DFT results

compound; symmetry; case; theory; unit-cell edge length a [Å]; mean dopant–neighbour distance over the 8 closest atoms [Å]; atomic volume change ΔΩ/Ω0 [%]
B2 RuAl; Pm-3m; Bi substituting for Ru, 1 in 16; r2SCAN meta-GGA; 3.012; 2.814; 3.009